Calculated properties

## orthorhombic CuNiPdSe₄ in Imma
DFT-r2SCAN results
Curie transition temperature: 235 K
T_ord (mean field): 308 K
Weiss constant θ: 308 K

## hexagonal InGaO3 in P63/mmc, on the r2SCAN structure
G0W0 and the Wannier-Mott model, for the lowest exciton, which may be dark or indirect results
remark: estimated for the indirect exciton, with the direct one at 3.75 eV, and with the binding by the Wannier–Mott model
computed optical bandgap: 3.46 eV
observed: InGaO3 (β-Ga2O3 type, C2/m): band gap 3.3 eV (approximate)

## monoclinic Pt₆SiSnSr₂ in C2/m
DFT-r2SCAN results
Si quadrupolar asymmetry parameter η_Q: 0.08

## Fr2AuI5 in I4mm
r2SCAN+rVV10 results
electric field gradient V_zz at Au: 4.97 ×10²¹ V/m²
Au quadrupolar asymmetry parameter η_Q: 0.00
size of the Au NMR quadrupolar coupling C_Q: 65.8 MHz
position of the highest-frequency peak in the gold NQR spectrum: 32.9 MHz

## tetragonal PdPt₂Sc in P4/mmm
DFT-r2SCAN results
electric field gradient V_zz at Pt: -10.4 ×10²¹ V/m²
Pt quadrupolar asymmetry parameter η_Q: 0.28

## Sr2IrPd3Sb4 in P-4m2, 193Ir Mössbauer spectrum
DFT-r2SCAN results
Ir Mössbauer ΔE_Q: -0.32 mm/s
electric field gradient V_zz at Ir: -2.09 ×10²¹ V/m²
Ir quadrupolar asymmetry parameter η_Q: 0.00

## tetragonal AlGaPt₂Y in I-4m2
DFT-r2SCAN results
electric field gradient V_zz at Pt: -16.4 ×10²¹ V/m²
Pt quadrupolar asymmetry parameter η_Q: 0.12

## 2D heterostructure Bi₂Te₂S/MoSe₂
r2SCAN+rVV10 with HSE06 band edges results
band offset CBM(Bi₂Te₂S) − CBM(MoSe₂): -1.182 eV

## orthorhombic In₃Ir₂YZr₂ in Amm2, 193Ir Mössbauer spectrum
DFT-r2SCAN results
Ir Mössbauer ΔE_Q: 4.40 mm/s
electric field gradient V_zz at Ir: 28.5 ×10²¹ V/m²
Ir quadrupolar asymmetry parameter η_Q: 0.13

## BiSb3Te3S3 in Cm, electrons
HSE06 with spin–orbit coupling results
highest power factor normalised by the relaxation time at 900 K: 28 ×10¹⁰ W/(m K² s)

## orthorhombic S₂Ta₃ in Aem2, electron carriers
r2SCAN with spin–orbit coupling results
remark: The undoped crystal's own electrons and holes change the coefficient by 10 μV/K or more up to 10²⁰ per cm³ at 300 K, up to 10²⁰ at 600 K and up to 10²¹ at 900 K, and the second set's often at heavier doping and lower temperature too. Those values, of which some even have their sign reversed, hang on the overlap, and on giving electrons and holes the same relaxation time. r2SCAN can close a real gap
thermoelectric power at 300 K and a carrier density of 1e+18 cm⁻³: 5 μV K⁻¹
thermoelectric power at 300 K and a carrier density of 1e+19 cm⁻³: 0 μV K⁻¹

## cuprite dicopper oxide, substitutional F impurity at the O site, in the growth environment that most promotes this defect
r2SCAN with HSE06 band edges results
formation energy at the VBM for charge state +1: 1.33 eV
formation energy at the VBM for charge state 0: 1.59 eV
formation energy at the VBM for charge state -1: 2.61 eV

## monoclinic AuLa₃O₆ in P2/m, at T = 300 K
DFT-r2SCAN results
percentage share of four-phonon interactions in the scattering of heat-conducting phonons: 14
wave-like tunneling share of κ_L in percent: 13

## monoclinic K₃NaO₆Th₂ in C2/c, substitutional Nb impurity at the Th site, Wyckoff 4e, fractional coordinates (0, 0.25, 0.25), defect formation energy minimized over allowed chemical potentials
r2SCAN with HSE06 band edges results
formation energy at the VBM for charge state +1: -2.32 eV
formation energy at the VBM for charge state 0: 1.97 eV
formation energy at the VBM for charge state -1: 6.85 eV
formation energy at the VBM for charge state -2: 12.13 eV

## hexagonal AuCuO₄Y₂ in P-6m2, 197Au Mössbauer spectrum
DFT-r2SCAN results
Au Mössbauer ΔE_Q: -3.89 mm/s
electric field gradient V_zz at Au: -36.7 ×10²¹ V/m²
Au quadrupolar asymmetry parameter η_Q: 0.00

## NiV(PO4)2 in P21/m
r2SCAN+U results
vibrational contribution to the free energy at 600 K: 7 meV/atom